Hf4AgC2S (P-6m2) | WC | calculated electronic band gap: 0.00 eV
BaSF (C2/m) | PET-MAD-S 1.6 (machine-learned potential) | lowest zone-center optical phonon frequency (negative if imaginary): 71.90 1/cm
Zr3MoRh2 (P4/mmm) | DFT-HSE06 (remark: doubtful: it includes the strain energy of another functional's geometry) | enthalpy of formation: -0.68 eV per atom
NbTi3C2N2 (I4/mmm), fixed HfTi3C2N2 cell | HISS | calculated electronic band gap: 0.00 eV
Pb4S6SeTe (R3m) | PET-OMat-S (machine-learned potential) (remark: without LO-TO splitting) | maximum zone-center phonon frequency (no LO-TO splitting): 325 1/cm
HfTeH2 (R-3m) | optB88-vdW | C44: 8.56 GPa | Poisson's ratio νH in the Hill approximation: 0.266
KNaZn2Sb2 (P-3m1) | PET-OMAD-S+D3(BJ) (machine-learned potential) | GH: 23.52 GPa | E_VRH: 56.74 GPa | C11: 109.6 GPa | C12: 30.62 GPa | C13: 13.17 GPa | C33: 27.11 GPa
RbSnInBr4Cl2 (C2), -1.6% biaxial strain in the (001) plane | r2SCANh | calculated electronic band gap: 3.06 eV
Al5As2Sb3 (R3m) | DFT-r2SCAN | reciprocal of the direction-averaged inverse hole effective mass: 0.235 m_0
CsKPdGe2 (P-6m2), (10-10)-plane biaxial strain: +1% | DFT-HSE06 (remark: without LO-TO splitting) | maximum zone-center phonon frequency (no LO-TO splitting): 384 1/cm
NbMnRuIr (F-43m), (111)-plane biaxial strain: -0.5% | DFT-r2SCAN | net spin moment: 1.22 μ_B/atom
InGa3P3Sb (P3m1) | optPBE-vdW | enthalpy of formation: -0.24 eV per atom
V4MnOs5 (Amm2) | DFT-r2SCAN | mean separation ⟨d⟩ between osmium and its 8 closest neighbors: 2.628 angstrom
GaAl3BSb5 (R3m) | DFT-r2SCAN | D_calc: 4.714 g/cm³ | avg. NN distance rNN: 2.549 angstrom | unit cell dimension a: 4.242 angstrom | lattice constant c: 52.24 angstrom | average first-shell bond length around the Sb site: 2.601 angstrom
BaMgSbF (P4/nmm) | PET-OMAD-S (machine-learned potential) | compression modulus: 39 GPa
WTiC (P-3m1), fixed WMoC cell | r2SCAN+SOC | DOS near EF (about ±0.2 eV): 0.563 states/eV per atom